Computed values

AlGe3Y2 (space group Pnma) | r²SCAN | elastic constant (C44): 57.3 GPa | elastic constant (C55): 33.9 GPa | elastic constant (C66): 64.2 GPa
Cs2F6MnNa (space group I4/mmm) | r2SCAN+U | elastic constant (C11): 68.3 GPa | elastic constant (C12): 18.5 GPa | elastic constant (C13): 30.5 GPa | elastic constant (C33): 74.4 GPa | elastic constant (C44): 26.5 GPa | elastic constant (C66): 13.2 GPa
BMnTi (space group P-62m) | r²SCAN | elastic constant (C11): 422 GPa | elastic constant (C12): 85.7 GPa | elastic constant (C13): 106 GPa | elastic constant (C33): 317 GPa | elastic constant (C44): 179 GPa
CuMg5Pd4 (space group P4/mmm) | r²SCAN (remark: elastically unstable) | elastic constant (C11): 99.5 GPa | elastic constant (C12): 101 GPa | elastic constant (C13): 88.3 GPa | elastic constant (C33): 120 GPa | elastic constant (C44): 64.1 GPa | elastic constant (C66): 59.7 GPa
F7MoSr (space group P2_1) | r2SCAN+U | elastic constant (C46): -4.4 GPa
GaGeS16V8 (space group P-4m2) | r²SCAN | elastic constant (C11): 138 GPa | elastic constant (C12): 30.4 GPa | elastic constant (C13): 45.6 GPa | elastic constant (C33): 127 GPa | elastic constant (C44): 54.3 GPa | elastic constant (C66): 40.4 GPa
C12H24CaCl2N6O7 (space group C2) | r2SCAN+rVV10 | elastic constant (C44): 6.9 GPa | elastic constant (C55): 7.5 GPa | elastic constant (C66): 9.0 GPa | elastic constant (C15): -5.7 GPa | elastic constant (C25): -1.4 GPa | elastic constant (C35): -4.0 GPa
BaSeO4 (barium selenate) (space group I4_1/a) | r²SCAN | elastic constant (C11): 106 GPa | elastic constant (C12): 49.5 GPa | elastic constant (C13): 48.4 GPa | elastic constant (C33): 93.3 GPa | elastic constant (C44): 28.6 GPa | elastic constant (C66): 24.2 GPa